Computed values

With r2SCAN ΔSCF, we obtain for a vacancy on the W sublattice (V_W) in 2H-WSe2 (2H polytype, at the measured lattice, charge 0, atom: W with 6 Se at 2.44 to 2.56 Å, 3.3 Å from the defect) (remark: such values missed their lab check, which had only other elements; the ground state's spin is unsure; less sure, as charge may have moved towards the hole) a W 4f binding energy shift with respect to the pristine bulk of 0.16 eV and a screening contribution to the W 4f binding-energy shift with respect to the pristine crystal of -0.06 eV.